Computed values

At the DFT (PBEsol) level, a single Ir adatom at an A-type step on Ir(111) with Sn in every other edge site (remark: the same calculation in r2SCAN+rVV10 missed its lab check on barriers; the adatom is metastable, as it's lower once it enters or rearranges the surface; the added element's arrangement is assumed) shows a hopping barrier on the upper terrace of 0.384 eV, a hopping barrier along the step's foot of 1.212 eV, a barrier for descending the step by a hop, from its upper edge of 1.034 eV, a Ehrlich-Schwoebel barrier by a hop (descent saddle less terrace saddle) of 0.607 eV, a barrier for descending the step by exchange, from its upper edge of 0.076 eV and a Ehrlich-Schwoebel barrier by exchange (descent saddle less terrace saddle) of -0.351 eV. According to DFT (PBEsol), a single Ru adatom at a B step (with a triangular microfacet) of Ru(0001), with Bi in every third edge site (remark: the same calculation in r2SCAN+rVV10 missed its lab check on barriers; the adatom is metastable, as it's lower once it enters or rearranges the surface; it may sink or react before it hops; functionals disagree on its spin; the added element's arrangement is assumed) has a hopping barrier on the upper terrace of 0.900 eV, a hopping barrier along the step's foot of 0.975 eV, a barrier for descending the step by a hop, from its upper edge of 0.965 eV, a Ehrlich-Schwoebel barrier by a hop (descent saddle less terrace saddle) of 0.524 eV, a barrier for descending the step by exchange, from its upper edge of 0.555 eV and a Ehrlich-Schwoebel barrier by exchange (descent saddle less terrace saddle) of 0.114 eV. According to DFT (PBEsol), a single Rh adatom at an A-type step on Rh(111) with Ti in every other edge site (remark: the same calculation in r2SCAN+rVV10 missed its lab check on barriers; the added element's arrangement is assumed) has a hopping barrier on the upper terrace of 0.238 eV, a hopping barrier along the step's foot of 0.852 eV, a barrier for descending the step by a hop, from its upper edge of 0.866 eV, a Ehrlich-Schwoebel barrier by a hop (descent saddle less terrace saddle) of 0.050 eV, a barrier for descending the step by exchange, from its upper edge of 0.029 eV and a Ehrlich-Schwoebel barrier by exchange (descent saddle less terrace saddle) of -0.787 eV. At the r²SCAN+rVV10 level, a single Cu adatom at a close-packed Cu(100) step with Ta occupying half of the edge sites in alternation (remark: this method missed its lab check on barriers; the slab's magnetism may be an artefact; the added element's arrangement is assumed) shows a hopping barrier on the upper terrace of 0.675 eV, a hopping barrier along the step's foot of 0.296 eV, a barrier for descending the step by a hop, from its upper edge of 0.656 eV, a Ehrlich-Schwoebel barrier by a hop (descent saddle less terrace saddle) of -0.236 eV, a barrier for descending the step by exchange, from its upper edge of 0.144 eV and a Ehrlich-Schwoebel barrier by exchange (descent saddle less terrace saddle) of -0.748 eV.